Computed values

With DFT (PBEsol), we obtain for Ga3Al2B3P8 (P222, No. 16) a volume of 16.7 Å³/atom.
With DFT (r2SCAN), we obtain for the RaN2 (010) surface (C2/c, No. 15) (8.9 Å thick) a computed band gap of 0.00 eV.
Calculations on the TiVCrMn (110) surface (P4mm, No. 99) (10.2 Å thick) with HSE12s (remark: doubtful: it includes the strain energy of another functional's geometry) yield a surface energy of 2.92 J/m2.
With r²SCAN+SOC, we obtain for Fe3C-type Pt3Si a density of states within about 0.4 eV of the Fermi level of 0.297 states/eV per atom.
Calculations on RbTeS2 (P1, No. 1) with hybrid DFT (HSE06) yield a bulk modulus of 12 GPa.
Calculations on the (010) surface of MgTiAu4 (Cmmm) (8.6 Å film) with WC yield a density of states within about 0.2 eV of the Fermi level of 0.886 states/eV per atom.
Calculations on the point defect Sn_In in Pd2InO4 (C2/c, No. 15) (1 of 4 replaced) with hybrid DFT (HSE06) yield a density of states within about 0.4 eV of the Fermi level of 0.134 states/eV per atom.
With DFT (LDA), we obtain for ZrVCu2Ga4 (P4mm) a density of states within about 0.4 eV of the Fermi level of 0.581 states/eV per atom.
Calculations on a neutral V vacancy in BaV2O6 (C2/m) (27-atom cell) with DFT (PBEsol) yield a largest shift of a host atom of 1.040 Å.
Calculations on HfZrIr6B (F-43m, No. 216) with LAK (remark: doubtful: it includes the strain energy of another functional's geometry) yield an energy of formation of -0.93 eV/atom.
Calculations on the HfMn4P2 (001) surface (P4_2/mnm, No. 136) (9.0 Å thick) with DFT (LDA) yield a work function of 4.69 eV.
With hybrid DFT (HSE06), we obtain for the point defect Cd_Ti in geikielite (magnesium titanate) (7.14% Cd doping) a computed widest gap near the Fermi level of 3.341 eV, a computed gap between filled and empty levels of 1.739 eV, a net spin moment of the cell of 2 μB and a largest spin moment on one atom of 0.442 μB. As measured, undoped MgTiO3 (geikielite, R-3) has a band gap of 3.7 eV.
With hybrid DFT (HSE06), we obtain for the (110) surface of Ti3Cu2Ga (P4/mmm) (7.9 Å film) a work function of 3.96 eV.
With SCAN+rVV10, we obtain for the (001) surface of MgB4 (Pnma) (11.1 Å film) (remark: doubtful: it includes the strain energy of another functional's geometry) a surface energy of 2.56 J/m2.
Calculations on the point defect Be_i^{0} in Be2CdZn2Se5 (R3m, No. 160) (simulation box of 40 atoms) with hybrid DFT (HSE06) yield a computed widest gap near the Fermi level of 1.022 eV and a computed gap between filled and empty levels of 1.016 eV.
Calculations on the rock-salt strontium sulfide (110) surface (4.2 Å thick) with MS2 (remark: doubtful: it includes the strain energy of another functional's geometry) yield a surface energy of 0.76 J/m2.